crystal, space group, system, theory, *NH adsorption energy ΔE from RPBE [eV], *NH2 adsorption energy ΔE from RPBE [eV], difference in adsorption energies ΔΔE_ads(NH − NH2) at the RPBE level [eV]
ThTcGaH2, Cmcm, (112)-oriented surface, RPBE, -0.35, -0.74, 0.38